Calculated properties

## bare Ru(0001) versus amorphous SiO2 with 4.1 OH per nm², initial uptake of tricarbonyl(trimethylenemethane)ruthenium after the inhibitor C6H6 (100 Pa; a full layer wherever it stays), precursor at 10 Pa
transition-state theory on r²SCAN+rVV10 (no better than guessing on published processes) results
remark: this method missed its lab check on sticking probabilities; first steps on ideal surfaces, not a film's selectivity; one patch of a glass that a learned potential made; the limits are for a further step that takes 1 s or no time; the reference surface relaxed to a lower form; the slab has a lower form; this approach missed its lab check on selectivity; uptake on Ru(0001) is rough
lower limit of log10 of the uptake-rate ratio Ru(0001)/SiO₂ at 250 °C: -6.5
upper limit of the log10 uptake-rate ratio Ru(0001)/SiO₂ at 250 °C: -5.0